Computed values

HSE12s predicts that the Ba-Ca-Zn-Sn compound BaCaZn₂Sn₂ (#164) has an electronic DOS in a window of about ±0.4 eV centered on the Fermi energy of 0.150 states/eV per atom.

PBEsol predicts that magnesium on the nickel site (Mg_Ni) in NiAg₂CuO₄ (nickel silver copper oxide) (#10) (1 out of 4) has a substitution energy of -3.5 eV.

r2SCAN gives mercury on the indium site (Hg_In) (site 1 of 3) in Sr-In compound Sr₂In₃ (#12) (1 out of 18) a substitution energy of 0.3 eV.

r2SCAN+SOC gives the (110) face of Mg-Pt-Al compound MgPt₂Al (#123) (d_slab = 10.2 Å) a WF of 4.5 eV.